DFT results

- Li2RhIn in F-43m: RPBE + Boltzmann transport with electron-phonon scattering (remark: the same calculation in r2SCAN missed its lab check on Hall coefficients for a constant mean free path) ordinary weak-field Hall coefficient at 295 K (negative if electron-like) 0.902 ×10⁻¹⁰ m³/C, phonon-limited Hall mobility at 295 K 10 cm²/(V s)
- orthorhombic Y₃Cu₄Ge₄ (yttrium copper germanide) in Immm, r2SCAN-optimized geometry with lattice parameters a < b < c: r2SCAN + Boltzmann transport with a constant mean free path (remark: this method missed its lab check; so anisotropic that a polycrystal's value can lie far from the mean) ordinary weak-field Hall coefficient at 295 K (negative if electron-like) (field along a) 5.64 ×10⁻¹⁰ m³/C, ordinary weak-field Hall coefficient at 295 K (negative if electron-like) (field along b) 7.95 ×10⁻¹⁰ m³/C, ordinary weak-field Hall coefficient at 295 K (negative if electron-like) (field along c) 12.2 ×10⁻¹⁰ m³/C, ordinary weak-field Hall coefficient at 295 K (negative if electron-like) (averaged over directions) 8.59 ×10⁻¹⁰ m³/C
- ZrNiP2 in P4/nmm, r2SCAN structure: LAK + Boltzmann transport with a constant mean free path (remark: the same calculation in r2SCAN missed its lab check; a component's sign depends on the scattering that is assumed; so anisotropic that a polycrystal's value can lie far from the mean) ordinary weak-field Hall coefficient at 295 K (negative if electron-like) (field along a) -2.34 ×10⁻¹⁰ m³/C, ordinary weak-field Hall coefficient at 295 K (negative if electron-like) (field along c) -4.23 ×10⁻¹⁰ m³/C, ordinary weak-field Hall coefficient at 295 K (negative if electron-like) (averaged over directions) -2.97 ×10⁻¹⁰ m³/C
- hexagonal BaSn₅ intermetallic in P6/mmm, r2SCAN-relaxed structure: LAK + Boltzmann transport with a constant relaxation time (remark: the same calculation in r2SCAN missed its lab check on Hall coefficients for a constant mean free path; so anisotropic that a polycrystal's value can lie far from the mean) ordinary weak-field Hall coefficient at 295 K (negative if electron-like) (field along a) 1.80 ×10⁻¹⁰ m³/C, ordinary weak-field Hall coefficient at 295 K (negative if electron-like) (field along c) -0.963 ×10⁻¹⁰ m³/C, ordinary weak-field Hall coefficient at 295 K (negative if electron-like) (averaged over directions) 0.882 ×10⁻¹⁰ m³/C
- orthorhombic ZrRhGe (zirconium rhodium germanide) in Pnma, r2SCAN-relaxed structure, b < a < c: r2SCAN + spin-orbit coupling + Boltzmann transport with a constant relaxation time (remark: the same calculation in r2SCAN missed its lab check on Hall coefficients for a constant mean free path) ordinary weak-field Hall coefficient at 295 K (negative if electron-like) (field along a) -0.626 ×10⁻¹⁰ m³/C, ordinary weak-field Hall coefficient at 295 K (negative if electron-like) (field along b) 1.81 ×10⁻¹⁰ m³/C, ordinary weak-field Hall coefficient at 295 K (negative if electron-like) (field along c) 1.73 ×10⁻¹⁰ m³/C, ordinary weak-field Hall coefficient at 295 K (negative if electron-like) (averaged over directions) 0.974 ×10⁻¹⁰ m³/C
- monoclinic Ir₂Al₉ intermetallic in P2₁/c, r2SCAN-optimized geometry with lattice parameters a < b < c: LAK + Boltzmann transport with a constant mean free path (remark: the same calculation in r2SCAN missed its lab check; a component's sign depends on the scattering that is assumed) ordinary weak-field Hall coefficient at 295 K (negative if electron-like) (averaged over directions) 2.44 ×10⁻¹⁰ m³/C
- tetragonal RbCu₄Se₃ (rubidium copper selenide) in P4/mmm, r2SCAN-relaxed structure: r2SCAN + Boltzmann transport with a constant mean free path (remark: this method missed its lab check; so anisotropic that a polycrystal's value can lie far from the mean) ordinary weak-field Hall coefficient at 295 K (negative if electron-like) (field along a) 13.9 ×10⁻¹⁰ m³/C, ordinary weak-field Hall coefficient at 295 K (negative if electron-like) (field along c) 7.29 ×10⁻¹⁰ m³/C, ordinary weak-field Hall coefficient at 295 K (negative if electron-like) (averaged over directions) 11.7 ×10⁻¹⁰ m³/C
- orthorhombic LaRhGe₂ (lanthanum rhodium germanide) in Cmcm, r2SCAN-relaxed structure, c < a < b: r2SCAN + Boltzmann transport with a constant mean free path (remark: this method missed its lab check; a component's sign depends on the scattering that is assumed; so anisotropic that a polycrystal's value can lie far from the mean) ordinary weak-field Hall coefficient at 295 K (negative if electron-like) (field along a) 4.24 ×10⁻¹⁰ m³/C, ordinary weak-field Hall coefficient at 295 K (negative if electron-like) (field along b) -0.281 ×10⁻¹⁰ m³/C, ordinary weak-field Hall coefficient at 295 K (negative if electron-like) (field along c) 1.55 ×10⁻¹⁰ m³/C, ordinary weak-field Hall coefficient at 295 K (negative if electron-like) (averaged over directions) 1.84 ×10⁻¹⁰ m³/C
- SrNiGe in Pnma, r2SCAN structure, axes b < a < c: PBEsol + Boltzmann transport with a constant relaxation time (remark: the same calculation in r2SCAN missed its lab check on Hall coefficients for a constant mean free path; so anisotropic that a polycrystal's value can lie far from the mean) ordinary weak-field Hall coefficient at 295 K (negative if electron-like) (field along a) 0.442 ×10⁻¹⁰ m³/C, ordinary weak-field Hall coefficient at 295 K (negative if electron-like) (field along b) -2.01 ×10⁻¹⁰ m³/C, ordinary weak-field Hall coefficient at 295 K (negative if electron-like) (field along c) -2.74 ×10⁻¹⁰ m³/C, ordinary weak-field Hall coefficient at 295 K (negative if electron-like) (averaged over directions) -1.44 ×10⁻¹⁰ m³/C
- trigonal Cu₃P (copper phosphide) in P3̄m1, r2SCAN-relaxed structure: r2SCAN + Boltzmann transport with a constant mean free path (remark: this method missed its lab check; the lattice has imaginary phonons at 295 K in one or more functionals; a component's sign depends on the scattering that is assumed) ordinary weak-field Hall coefficient at 295 K (negative if electron-like) (field along a) 0.545 ×10⁻¹⁰ m³/C, ordinary weak-field Hall coefficient at 295 K (negative if electron-like) (field along c) 3.77 ×10⁻¹⁰ m³/C, ordinary weak-field Hall coefficient at 295 K (negative if electron-like) (averaged over directions) 1.62 ×10⁻¹⁰ m³/C
- CaPtAl in Pnma, r2SCAN structure, axes b < a < c: HSE06 + Boltzmann transport with a constant mean free path (remark: the same calculation in r2SCAN missed its lab check; the mean Hall coefficient's sign depends on the scattering that is assumed; so anisotropic that a polycrystal's value can lie far from the mean) ordinary weak-field Hall coefficient at 295 K (negative if electron-like) (field along a) 0.533 ×10⁻¹⁰ m³/C, ordinary weak-field Hall coefficient at 295 K (negative if electron-like) (field along b) -3.78 ×10⁻¹⁰ m³/C, ordinary weak-field Hall coefficient at 295 K (negative if electron-like) (field along c) 1.83 ×10⁻¹⁰ m³/C, ordinary weak-field Hall coefficient at 295 K (negative if electron-like) (averaged over directions) -0.474 ×10⁻¹⁰ m³/C
- cubic Cu₂ZrIn intermetallic in Fm3̄m, r2SCAN-relaxed structure: r2SCAN + Boltzmann transport with a constant relaxation time (remark: this method missed its lab check on Hall coefficients for a constant mean free path) ordinary weak-field Hall coefficient at 295 K (negative if electron-like) -2.42 ×10⁻¹⁰ m³/C